Calculated properties

L11 NiCu [R-3m]; DFT-PBEsol; average electron speed at the Fermi level 3.514 10⁵ m/s
3C-elemental silver; rev-vdW-DF2; average electron speed at the Fermi level 14.23 10⁵ m/s
hcp cobalt [P6₃/mmc]; LDA (VWN) (remark: doubtful); average electron speed at the Fermi level 3.411 10⁵ m/s
Al2Cu [P-3m1]; DFT-r2SCAN (remark: doubtful); average electron speed at the Fermi level 9.603 10⁵ m/s
B2 PdCu; DFT-r2SCAN; average electron speed at the Fermi level 4.333 10⁵ m/s
MnNiS₂ [R3̄m]; DFT (LDA); average electron speed at the Fermi level 3.813 10⁵ m/s; spin polarisation of the electronic states near the Fermi level 4.26 %; maximum local spin moment 3.127 μ_B
TiNbRu₂ [Fm3̄m]; optB88-vdW; average electron speed at the Fermi level 3.367 10⁵ m/s
α-gallium; DFT-r2SCAN (remark: doubtful); average electron speed at the Fermi level 7.698 10⁵ m/s
CsCl-type CoSi [Pm-3m]; DFT-PBEsol (remark: doubtful); average electron speed at the Fermi level 2.425 10⁵ m/s
LiNiO2 [C2/m]; DFT-PBE; average electron speed at the Fermi level 1.396 10⁵ m/s; maximum local spin moment 0.721 μ_B
HfZrN2 [P-6m2]; DFT-PBEsol (remark: doubtful); average electron speed at the Fermi level 4.745 10⁵ m/s
ZrN (zirconium mononitride) [P6₃/mmc]; DFT-r2SCAN (remark: doubtful); average electron speed at the Fermi level 4.746 10⁵ m/s
hcp rhenium; DFT-r2SCAN (remark: doubtful); average electron speed at the Fermi level 5.157 10⁵ m/s
AgAl [R-3m]; DFT-r2SCAN (remark: doubtful); average electron speed at the Fermi level 9.029 10⁵ m/s
CoFe [R3̄m]; DFT-PBEsol; average electron speed at the Fermi level 2.907 10⁵ m/s; maximum local spin moment 2.442 μ_B [expt.: Fe0.5Co0.5 (alloy): ordered moment = 2.9 μB (for Fe, neutron diffraction)]
AgCuAl₂ [P4mm]; DFT-PBEsol (remark: doubtful); average electron speed at the Fermi level 7.711 10⁵ m/s